At the HSE06 level, Ba7O16PbSi4 in Pm (remark: doubtful: it includes the strain energy of another functional's geometry) shows an enthalpy of mixing ΔH_mix from the Pnma end members Ba2SiO4 and Pb2SiO4 of 4.633 meV per atom.